Computed values

formula, system, method, remark, result
"SiH4 adsorbed on Si(100)-(2×1), with one OH and one H on each dimer, and every OH on the same side of the row", "coverage 0.85 per nm², intact", r²SCAN+rVV10, -, shortest non-bonded adsorbate Si to surface O distance 2.97 Å; largest change in Si-H bond length on adsorption 0.007 Å
trisilylamine adsorbed on α-quartz SiO2(0001) with 9.7 geminal silanols per nm², "coverage 0.70 per nm², intact", r²SCAN+rVV10, -, shortest non-bonded adsorbate Si to surface O distance 3.21 Å
SiMe3(OMe) adsorbed on bare α-MoO3(010), "coverage 0.77 per nm², intact", r²SCAN+rVV10, "at best metastable, as a reacted form is lower in r2SCAN+rVV10", shortest non-bonded adsorbate Si to surface O distance 3.36 Å
SiH4 adsorbed on amorphous Al2O3 with 7.2 OH per nm², "coverage 0.90 per nm², intact", r²SCAN+rVV10, "one small patch, and a learned potential made the glass; the surface is metastable, as it has a lower form; a bond of the surface opens", shortest non-bonded adsorbate Si to surface O distance 2.88 Å; largest change in Si-H bond length on adsorption 0.015 Å
SiH4 on GaN(0001) with 75% of top Ga sites capped by OH and 25% by H2O, "coverage 0.95 per nm², intact", r²SCAN+rVV10, "the slab has an unscreened polarization field; the surface is metastable, as it has a lower form; at best metastable, as a reacted form is lower in r2SCAN+rVV10", shortest non-bonded adsorbate Si to surface O distance 3.13 Å; largest change in Si-H bond length on adsorption 0.003 Å